First-principles data

At the MACE-MPA-0 (machine-learned potential) level, the neutral V_Ba defect (next to 8 Au and 4 Ge) in orthorhombic Ba₂Au₃Ge (space group Pmm2, no. 25) (24-atom supercell, elemental reference states) shows a defect formation enthalpy ΔHf of 2.95 eV. According to DFT-r2SCAN, the Hf_Sc defect in orthorhombic ScRhGe (space group Pnma, no. 62) (1 in every 8 substituted) has a density of electronic states g(E) within roughly 0.4 eV on either side of the Fermi level of 0.439 states/eV per atom.